Computed values

compound, symmetry, system, method, calculated bandgap [eV]
C1 Si1 Ti2, Imm2, "(100) surface, thickness t = 8.8 Å", DFT (LDA), 0.0
Ga1 In2 P3, Imm2, "(100) surface, thickness t = 6.0 Å", HSE06@PBE, 1.1
Li1 Na2 Ni3 O6, P-1, "(001) surface, thickness t = 18.6 Å", DFT (r2SCAN), 0.0
S2 Se1 Zn3, P3m1, -, GLLB-SC, 2.8